{"compound": "orthorhombic La2 Pd5 Zn3", "space_group": "Ibam, #72", "method": "r2SCAN", "colour CIELAB (L*)": 76, "colour CIELAB (a*)": 2, "colour CIELAB (b*)": 2, "colour CIELAB (C*)": 3}
{"compound": "C14H8N6O4Pb", "space_group": "P21212", "method": "r2SCAN+rVV10", "shear modulus [GPa]": 9.9, "Young's modulus [GPa]": 26.8, "Poisson ratio": 0.36, "density [g/cm³]": 2.75, "hydrostatic bulk modulus [GPa]": 24.4, "universal anisotropy index": 7.6}
{"compound": "Cs3Y2NpTe6", "space_group": "C2/m", "method": "r2SCAN+rVV10", "distance to the next valence band of its spin [eV]": 0.15}
{"compound": "orthorhombic Ni3 O8 P2", "space_group": "Cmce, #64", "method": "r2SCAN+U", "energy above hull [meV/atom]": 23, "density [g/cm³]": 4.83}
{"compound": "VP2O7", "space_group": "P21/c", "method": "r2SCAN+U shifted to the HSE06 gap", "refractive index at 589 nm (at 10° from c)": 1.75, "refractive index at 589 nm (along b)": 1.82, "refractive index at 589 nm (nearly perpendicular to the bc plane)": 2.00}
{"compound": "trigonal Fe1 O6 Pa1 Pt1", "space_group": "P-31c, #163", "method": "r2SCAN+U", "electrons per atom (filled shells, Pa 5f)": 1.6, "band centre from the valence band top (filled shells, Pa 5f) [eV]": -2.13, "electrons per atom (filled shells, O 2p)": 4.8, "band centre from the valence band top (filled shells, O 2p) [eV]": -2.99}
{"compound": "rhombohedral Au1 Bi1 Mg2 Pd4", "space_group": "R-3m, #166", "method": "r2SCAN", "states at Fermi level with spin-orbit coupling [per eV per atom]": 0.36}
{"compound": "tetragonal Al2 Au1 Pt1", "space_group": "P4mm, #99", "method": "r2SCAN", "plasma frequency [eV]": 6.03, "rms Fermi velocity [×10⁵ m/s]": 9.22, "resistivity times mean free path [×10⁻¹⁶ Ω m²]": 13.4, "lowest plasma frequency [eV]": 5.73, "highest plasma frequency [eV]": 6.17, "resistivity times mean free path along best axis [×10⁻¹⁶ Ω m²]": 12.7}